Computed values

When a surface O atom (bonded to 3 Zr, and to P of the adsorbate; 0.6 Å below the adsorbate-free surface's top heavy atom) beside reacted PCl3 (split into ClP (on O) and 2 × Cl (on Zr)) on hydroxylated m-ZrO2(-111) at a bridging OH coverage of 4.5 nm⁻² (at a coverage of 0.75/nm²) is calculated with r2SCAN+rVV10 (remark: other products may be lower), the min. O-Zr bond distance is 2.34 Å, the longest O–Zr bond length is 2.63 Å and the O–P(ads) bond length is 1.63 Å.